r²SCAN+rVV10 run on BaSr2As2S6 (010) (space group No. 9), against: CdTe finished: ionization potential (semilocal DFT) = 4.89 eV, electron affinity Eea calculated with a semilocal XC functional = 2.48 eV
r²SCAN+rVV10 run on Na3BiO4 (space group P2/c), (10-1) surface, against: water finished: ionization potential (semilocal DFT) = 5.60 eV, electron affinity Eea calculated with a semilocal XC functional = 3.94 eV
r²SCAN+rVV10 run on CsPrMgTe3 (010) (space group No. 63), against: GaAs (remark: 4f levels left out) finished: ionization potential (semilocal DFT) = 3.43 eV, electron affinity Eea calculated with a semilocal XC functional = 1.54 eV
r²SCAN+rVV10 run on SiC (space group Pm-3n), (110) surface finished: ionization potential (semilocal DFT) = 5.68 eV, electron affinity Eea calculated with a semilocal XC functional = 3.68 eV [experiment: SiC (phase not stated): ionisation energy = 6.5 eV (approximate value), electron affinity = 4 eV]